Relaxed structures from a DFT study of the P vacancy at the perfect screw dislocation in InP (F-43m)

They can include metastable forms and reference structures, such as a clean host or a free molecule. Learned potentials proposed many of the starting structures, and made any amorphous part.

The defect in the dipole's cell (In288P287, charge +1), relaxed in r2SCAN:
575
Lattice="22.1075 -20.4519 2.0873 21.4886 20.4519 -2.0897 0 0 16.707" pbc="T T T"
In 31.316 10.642 -1.022
P 14.404 9.714 -0.794
P 28.892 9.849 -0.797
In 14.397 7.158 -0.703
P 26.488 6.428 -0.603
P 21.649 9.805 -0.569
In 16.81 10.589 -0.635
In 24.057 10.681 -0.613
P 16.809 13.147 -0.603
In 26.458 14.118 -0.641
P 19.252 6.369 -0.542
In 21.658 7.247 -0.521
P 24.05 13.241 -0.542
In 19.212 14.028 -0.511
In 19.282 3.817 -0.381
P 19.19 16.584 -0.35
In 21.586 17.476 -0.332
In 42.377 0.44 0.015
P 21.496 20.026 -0.037
In 6.021 0.501 0.098
In 31.259 0.552 0.183
P 26.75 -3.794 0.414
In 14.695 -3.078 0.415
P 5.916 3.041 0.408
In 37.41 3.745 0.439
In 29.172 -2.919 0.513
P 35.011 2.826 0.627
P 12.345 -4.049 0.74
In 8.328 3.844 0.673
In 12.28 -6.566 0.822
P 8.331 6.413 0.779
P 31.635 -7.218 0.863
In 32.546 7.227 0.919
P 10.753 9.774 1.021
P 32.546 9.789 1.031
In 10.751 7.207 1.132
P 9.834 -7.25 1.185
In 34.037 -6.372 1.238
P 33.995 -3.779 1.337
In 30.121 3.964 1.326
P 30.109 6.497 1.251
In 13.18 10.582 1.252
In 27.689 10.707 1.324
P 13.233 2.885 1.378
P 15.62 6.329 1.421
P 27.692 13.272 1.412
P 11.15 -0.616 1.519
In 18.028 7.199 1.53
In 25.28 7.283 1.489
P 18.022 9.757 1.469
P 25.278 9.842 1.463
In 20.429 10.634 1.521
In 15.587 13.998 1.47
P 4.939 -3.772 1.636
In 36.436 -3.032 1.636
In 7.34 -2.873 1.56
P 27.739 3.018 1.632
In 15.632 3.769 1.583
P 22.874 6.404 1.573
P 20.419 13.192 1.575
In 22.824 14.072 1.565
P 20.496 2.958 1.738
In 22.894 3.848 1.731
P 22.79 16.628 1.739
P 36.255 -0.487 1.972
In 13.458 0.377 2.003
In 2.37 0.513 2.049
In 27.706 0.457 1.981
P 18.205 -0.487 2.11
P 25.333 -0.417 2.067
In 20.593 0.414 2.061
In 38.692 0.386 2.083
P 7.236 -0.351 2.164
In 23.169 -16.483 2.337
P 20.805 -17.456 2.391
P 23.096 -13.88 2.407
P 23.102 -3.839 2.395
In 18.282 -3.036 2.38
P 15.882 -3.9 2.53
In 25.505 -2.946 2.455
P 38.645 2.925 2.497
In 4.708 3.886 2.505
In 18.327 -13.298 2.59
In 25.555 -13.198 2.619
P 20.739 -7.242 2.554
In 23.158 -6.379 2.611
P 15.912 -14.139 2.704
P 18.273 -10.723 2.666
P 25.602 -10.626 2.708
P 28.011 -7.173 2.731
In 15.886 -6.451 2.671
P 30.464 -3.753 2.711
In 11.035 -3.02 2.699
In 28.038 -9.727 2.826
P 9.554 3.124 2.834
In 33.784 3.767 2.828
In 13.477 -9.858 2.885
In 20.556 -9.716 2.897
P 13.486 -7.305 2.927
In 30.442 -6.323 2.911
P 33.779 6.337 2.949
In 9.484 0.587 3.083
In 31.284 0.589 3.134
In 31.326 10.671 3.157
P 35.289 -7.313 3.303
In 8.624 -6.329 3.318
P 11.986 6.342 3.271
P 31.349 3.123 3.385
In 11.991 3.77 3.391
In 28.9 7.297 3.385
P 14.385 9.754 3.388
P 28.904 9.857 3.391
P 8.661 -3.754 3.513
In 32.843 -3.017 3.526
In 14.398 7.19 3.477
In 16.801 10.602 3.541
In 26.455 14.113 3.528
P 19.244 6.352 3.636
P 26.493 6.44 3.573
P 21.647 9.795 3.607
In 24.055 10.673 3.564
P 16.792 13.161 3.573
P 24.049 13.232 3.632
P 37.682 -3.898 3.696
P 16.857 2.906 3.719
In 26.517 3.885 3.704
In 21.65 7.237 3.654
In 19.2 14.033 3.668
In 40.08 -3.017 3.834
In 3.696 -2.923 3.763
P 24.117 3.005 3.833
In 19.263 3.795 3.799
P 19.167 16.589 3.833
In 21.567 17.475 3.854
P 39.997 -0.467 4.106
P 3.521 -0.379 4.128
P 29.037 -0.353 4.056
In 16.898 0.369 4.135
In 24.186 0.462 4.146
P 21.81 -0.445 4.164
In 35.259 0.38 4.218
In 42.388 0.422 4.155
In 5.903 0.464 4.235
P 21.46 20.022 4.156
P 14.458 -0.493 4.25
P 24.394 -17.374 4.414
In 19.564 -16.651 4.509
P 19.504 -3.876 4.487
In 21.902 -2.985 4.469
In 21.955 -13.233 4.607
P 26.747 -3.775 4.589
In 14.632 -3.036 4.593
P 5.936 3.029 4.577
In 37.424 3.773 4.642
P 19.546 -14.089 4.674
P 26.786 -14.008 4.715
P 21.977 -10.664 4.734
P 17.114 -7.304 4.746
P 24.375 -7.198 4.705
In 19.509 -6.417 4.68
In 29.149 -2.87 4.667
P 32.949 -0.613 4.702
In 14.706 -13.292 4.834
In 17.086 -9.855 4.805
In 24.377 -9.74 4.77
In 26.793 -6.325 4.792
P 35.027 2.889 4.843
In 29.205 -13.173 4.913
P 14.697 -10.736 4.933
P 29.214 -10.616 4.929
P 12.193 -3.779 4.89
In 8.323 3.965 4.891
P 31.64 -7.249 5.043
In 12.227 -6.371 4.995
P 8.311 6.498 4.964
In 32.541 7.211 5.087
In 31.641 -9.807 5.157
P 10.754 9.788 5.202
P 32.542 9.777 5.201
In 10.754 7.224 5.303
P 9.831 -7.214 5.367
In 34.091 -6.566 5.405
P 30.124 6.419 5.438
P 34.147 -4.049 5.486
In 30.123 3.852 5.545
In 13.178 10.59 5.47
In 27.679 10.711 5.499
P 13.214 2.821 5.59
P 15.611 6.304 5.592
P 18.019 9.75 5.637
P 25.273 9.836 5.642
P 27.674 13.267 5.591
In 7.362 -2.917 5.712
P 22.869 6.406 5.75
In 18.02 7.189 5.705
In 25.275 7.277 5.668
In 20.428 10.63 5.694
P 20.423 13.19 5.745
In 15.585 13.988 5.666
In 22.83 14.072 5.738
P 4.944 -3.781 5.8
In 36.5 -3.078 5.811
P 27.714 3.041 5.81
In 15.618 3.737 5.77
P 20.499 2.961 5.912
In 22.897 3.853 5.903
P 22.804 16.629 5.907
In 9.459 0.551 6.036
In 27.822 0.504 6.121
P 18.199 -0.491 6.211
P 36.566 -0.537 6.175
P 25.421 -0.393 6.245
In 20.579 0.415 6.203
P 7.115 -0.408 6.289
In 38.898 0.398 6.264
In 2.365 0.461 6.277
In 13.356 0.339 6.438
P 20.801 -17.484 6.565
In 23.199 -16.598 6.555
P 23.12 -3.82 6.587
In 18.268 -3.031 6.558
In 25.524 -2.927 6.641
P 23.174 -14.038 6.699
P 15.873 -3.914 6.664
P 38.683 2.925 6.672
In 4.71 3.877 6.659
In 18.329 -13.255 6.786
In 25.584 -13.179 6.808
P 25.583 -10.619 6.849
In 20.73 -9.812 6.846
P 20.739 -7.259 6.763
In 15.886 -6.464 6.84
In 23.142 -6.368 6.777
P 15.923 -14.118 6.9
P 18.33 -10.694 6.862
P 27.997 -7.202 6.902
P 30.414 -3.795 6.852
In 13.471 -9.866 7.033
In 27.999 -9.758 6.992
P 13.476 -7.31 7.023
P 32.946 -0.614 6.965
P 9.539 2.988 6.96
In 33.737 3.778 7.032
In 30.414 -6.351 7.075
In 11.043 -3.127 7.133
P 33.764 6.346 7.132
In 31.323 10.645 7.337
P 11.968 6.336 7.44
In 8.605 -6.349 7.511
In 32.845 -3.13 7.45
In 11.939 3.77 7.541
In 28.89 7.3 7.529
P 35.278 -7.306 7.562
P 11.149 -0.612 7.611
P 31.339 2.991 7.61
In 14.394 7.156 7.65
P 14.402 9.713 7.56
P 28.896 9.853 7.557
P 8.612 -3.789 7.726
P 26.49 6.432 7.75
In 16.809 10.587 7.719
In 24.058 10.68 7.741
In 26.459 14.116 7.713
P 19.252 6.369 7.813
In 21.658 7.247 7.834
P 21.649 9.804 7.785
P 16.807 13.144 7.752
P 24.05 13.24 7.812
In 19.21 14.023 7.844
P 37.671 -3.91 7.92
In 3.715 -2.927 7.94
P 16.89 2.917 7.904
In 26.509 3.876 7.908
In 40.066 -3.025 8.032
P 24.106 3.003 8.01
In 19.282 3.817 7.975
P 19.188 16.578 8.006
In 21.585 17.466 8.025
In 35.152 0.342 8.139
P 3.614 -0.385 8.327
P 21.773 -0.436 8.332
P 28.92 -0.413 8.281
In 17.106 0.387 8.319
In 24.166 0.457 8.288
P 21.496 20.014 8.322
P 14.771 -0.541 8.404
P 39.991 -0.481 8.367
In 42.372 0.418 8.372
In 6.018 0.5 8.452
In 31.26 0.555 8.537
P 24.413 -17.44 8.632
In 21.88 -2.978 8.642
In 19.589 -16.638 8.686
P 19.483 -3.875 8.668
P 19.558 -14.085 8.85
In 21.961 -13.215 8.805
P 26.756 -3.797 8.769
In 14.703 -3.08 8.777
P 5.913 3.041 8.758
In 37.406 3.743 8.797
P 26.804 -14.015 8.9
P 21.963 -10.659 8.913
In 24.369 -9.78 8.929
P 17.101 -7.297 8.93
P 24.368 -7.226 8.865
In 19.506 -6.427 8.85
In 29.17 -2.918 8.867
In 14.691 -13.265 9.016
In 17.101 -9.855 8.966
In 26.777 -6.348 8.959
P 35.007 2.824 8.983
In 8.324 3.847 9.025
In 29.208 -13.148 9.128
P 14.688 -10.699 9.112
P 29.214 -10.592 9.109
P 12.35 -4.048 9.095
P 8.327 6.415 9.131
P 31.635 -7.218 9.217
In 12.289 -6.566 9.183
In 31.644 -9.785 9.336
In 32.547 7.229 9.271
P 10.752 9.774 9.372
P 32.559 9.791 9.388
P 9.84 -7.247 9.539
In 10.748 7.207 9.484
In 34.035 -6.372 9.592
P 30.11 6.499 9.604
In 13.178 10.583 9.605
P 33.994 -3.779 9.692
P 13.231 2.884 9.731
In 30.121 3.966 9.679
In 27.69 10.705 9.678
P 15.618 6.329 9.774
In 25.279 7.283 9.844
P 18.021 9.756 9.823
P 25.278 9.842 9.817
P 27.694 13.269 9.765
In 15.586 14 9.824
In 7.34 -2.873 9.914
P 11.149 -0.616 9.873
In 15.631 3.769 9.937
P 22.873 6.403 9.928
In 18.027 7.198 9.885
In 20.428 10.632 9.875
P 20.418 13.19 9.931
In 22.823 14.067 9.92
P 4.94 -3.775 9.991
In 36.435 -3.034 9.989
P 27.739 3.019 9.985
P 20.495 2.957 10.094
In 22.893 3.847 10.086
P 22.79 16.622 10.096
P 36.254 -0.488 10.326
In 27.705 0.458 10.333
P 25.333 -0.418 10.419
In 13.458 0.376 10.357
In 20.59 0.414 10.421
In 38.691 0.384 10.436
In 2.379 0.472 10.429
P 18.208 -0.499 10.477
P 7.235 -0.351 10.517
P 20.803 -17.486 10.75
In 23.205 -16.607 10.744
P 23.103 -3.841 10.751
In 18.297 -3.053 10.772
In 25.503 -2.95 10.803
P 23.184 -14.053 10.879
P 20.737 -7.285 10.937
In 23.136 -6.39 10.929
P 15.889 -3.904 10.892
P 38.646 2.922 10.85
In 4.713 3.875 10.864
In 18.326 -13.275 10.963
In 25.586 -13.182 10.983
P 18.327 -10.713 11.031
P 25.59 -10.62 11.024
In 20.729 -9.837 11.015
In 15.904 -6.456 11.039
P 15.914 -14.143 11.061
P 28.007 -7.179 11.08
P 30.464 -3.756 11.065
In 11.036 -3.02 11.053
In 27.996 -9.736 11.165
P 9.553 3.125 11.186
In 33.782 3.767 11.182
In 13.497 -9.86 11.255
P 13.497 -7.306 11.286
In 30.432 -6.328 11.263
P 33.775 6.337 11.302
In 9.483 0.589 11.436
In 31.282 0.586 11.489
In 31.327 10.668 11.51
P 11.985 6.343 11.623
P 35.288 -7.312 11.657
In 8.625 -6.33 11.671
P 31.347 3.121 11.74
In 11.99 3.771 11.744
In 28.899 7.295 11.738
P 14.385 9.756 11.74
P 28.905 9.854 11.745
In 14.397 7.192 11.83
P 8.661 -3.755 11.866
In 32.84 -3.019 11.881
P 26.492 6.437 11.927
In 16.801 10.604 11.895
In 24.054 10.67 11.918
P 16.793 13.164 11.927
In 26.456 14.105 11.884
P 19.243 6.351 11.99
In 21.649 7.236 12.008
P 21.646 9.794 11.961
P 24.049 13.229 11.987
In 19.2 14.036 12.022
P 37.683 -3.895 12.051
In 3.7 -2.94 12.126
P 16.855 2.906 12.073
In 26.514 3.88 12.057
In 40.081 -3.014 12.189
P 24.115 2.998 12.187
In 19.262 3.794 12.154
P 19.168 16.594 12.187
In 21.568 17.48 12.207
P 29.034 -0.358 12.408
P 21.806 -0.459 12.519
P 39.998 -0.462 12.461
P 3.531 -0.402 12.507
In 16.897 0.369 12.491
In 42.389 0.428 12.508
In 24.18 0.452 12.498
P 21.46 20.03 12.509
P 14.456 -0.494 12.604
In 35.256 0.378 12.572
In 5.907 0.457 12.594
P 24.413 -17.428 12.83
In 21.889 -3.005 12.821
In 19.563 -16.644 12.856
P 19.516 -3.953 12.87
P 26.743 -3.786 12.938
In 14.631 -3.039 12.948
P 5.943 3.022 12.938
P 19.553 -14.089 13.034
In 21.974 -13.227 12.971
P 24.363 -7.224 13.034
In 29.143 -2.876 13.017
In 37.419 3.767 12.991
P 26.798 -14.02 13.081
P 21.946 -10.677 13.114
In 17.152 -9.87 13.148
In 24.335 -9.777 13.072
P 17.127 -7.319 13.115
In 19.559 -6.53 13.073
In 26.772 -6.341 13.13
P 32.947 -0.616 13.058
In 14.7 -13.287 13.181
P 12.191 -3.781 13.244
P 35.023 2.884 13.197
In 8.328 3.961 13.249
In 29.21 -13.178 13.276
P 14.736 -10.733 13.297
P 29.214 -10.62 13.263
In 12.228 -6.373 13.347
P 8.317 6.496 13.324
P 31.639 -7.25 13.395
In 32.537 7.208 13.439
In 31.64 -9.808 13.508
P 10.755 9.788 13.554
P 32.543 9.774 13.553
P 9.831 -7.216 13.72
In 10.759 7.224 13.66
In 34.09 -6.564 13.759
P 34.151 -4.046 13.84
P 30.12 6.414 13.791
In 13.179 10.592 13.823
P 13.214 2.822 13.942
In 30.118 3.847 13.898
P 15.611 6.306 13.944
In 27.677 10.706 13.851
P 27.674 13.262 13.947
In 25.274 7.273 14.022
P 18.019 9.752 13.991
P 25.271 9.833 13.995
In 20.428 10.632 14.048
In 15.587 13.994 14.02
In 7.363 -2.921 14.065
In 15.616 3.74 14.122
P 22.868 6.402 14.103
In 18.02 7.191 14.058
P 20.424 13.192 14.098
In 22.83 14.074 14.091
P 4.949 -3.791 14.161
In 36.503 -3.07 14.165
P 27.71 3.032 14.163
P 20.497 2.956 14.265
In 22.896 3.848 14.256
P 22.805 16.633 14.26
In 9.461 0.55 14.389
P 36.575 -0.526 14.528
In 27.815 0.493 14.472
P 18.198 -0.501 14.561
P 7.121 -0.413 14.646
P 25.414 -0.409 14.597
In 20.576 0.409 14.554
In 38.907 0.419 14.617
In 2.362 0.475 14.636
In 13.354 0.34 14.789
P 20.8 -17.475 14.916
In 23.185 -16.57 14.933
P 23.108 -3.858 14.938
In 18.27 -3.045 14.896
P 15.871 -3.917 15.017
In 25.509 -2.947 14.984
P 38.702 2.953 15.021
In 4.716 3.875 15.016
P 23.148 -13.998 15.098
In 18.298 -13.262 15.138
In 23.101 -6.414 15.087
P 15.903 -14.13 15.248
In 25.574 -13.216 15.167
P 18.373 -10.71 15.233
P 25.595 -10.644 15.154
P 20.777 -7.482 15.177
P 27.991 -7.205 15.248
In 15.881 -6.469 15.186
P 30.412 -3.797 15.204
In 28.032 -9.76 15.331
P 32.948 -0.615 15.32
P 9.543 2.985 15.317
In 20.898 -10.131 15.43
In 13.474 -9.872 15.375
P 13.472 -7.314 15.376
In 30.414 -6.353 15.426
In 33.734 3.775 15.384
In 11.04 -3.128 15.485
P 33.758 6.343 15.486
In 32.845 -3.131 15.802
P 11.971 6.336 15.796
P 35.281 -7.303 15.914
In 8.603 -6.351 15.862
In 11.942 3.769 15.896
In 28.889 7.297 15.883
P 11.15 -0.614 15.964
P 31.337 2.988 15.963
P 8.611 -3.792 16.081
P 37.675 -3.903 16.273
In 3.715 -2.922 16.292
P 16.888 2.92 16.253
In 26.507 3.871 16.261
In 40.07 -3.013 16.385
P 24.104 2.997 16.362
In 35.154 0.343 16.491
P 28.917 -0.417 16.635
In 24.164 0.449 16.64
P 39.997 -0.466 16.719
P 3.615 -0.378 16.677
P 21.771 -0.448 16.682
In 17.103 0.391 16.66
P 14.769 -0.54 16.755
P 24.41 -17.418 16.994
In 19.612 -16.592 17.032
In 21.877 -12.802 17.029
P 19.482 -3.9 17.006
In 21.874 -2.992 16.983
In 19.504 -6.456 17.135
P 19.591 -14.025 17.189
P 24.352 -7.194 17.217
P 26.806 -14.016 17.262
In 17.086 -9.853 17.273
In 24.704 -9.673 17.272
P 17.094 -7.299 17.279
In 26.803 -6.336 17.313
In 14.683 -13.269 17.363
In 29.212 -13.152 17.487
P 14.681 -10.704 17.462
P 29.218 -10.594 17.463
In 31.653 -9.785 17.691
